Computed values

According to HSEsol, LiLuPdGe [No. 216] has an electron effective mass of 0.30 m_0.

According to MACE-MPA-0 (machine-learned potential), RhNiAgTi₃ [No. 38] has a ΔE_f of -0.31 eV atom⁻¹.

According to DFT-HSE06, MgTa₂S₄ [No. 58] has a volume of 17.7 A^3/atom.

According to DFT-HSE06, lithium orthovanadate [No. 13] has a minimum distance from V to its nearest neighbors of 1.718 Å and a longest V–neighbour distance in the first coordination sphere of 1.842 Å.

At the PET-OMAD-S (machine-learned potential) level, HfWAg [No. 129] shows a ΔE_f of -0.06 eV atom⁻¹.

At the r2SCAN+D3(BJ) level, Ti₃SSe₃Te₂ [No. 156] (with the lattice vectors of Hf₃SSe₃Te₂) (remark: doubtful: the average over energy may be far from the value at the Fermi level itself, and can even change the other way) shows an electronic density of states near the Fermi level (within about 0.2 eV) of 0.423 states/eV per atom.

According to HSE12s, calcium zirconate [No. 167] has a computed E_g (direct) of 5.885 eV.

At the WC level, ZrNbO₄ [No. 166] (-1% uniaxial deformation along [0001]) shows an electronic density of states near the Fermi level (within about 0.2 eV) of 1.006 states/eV per atom.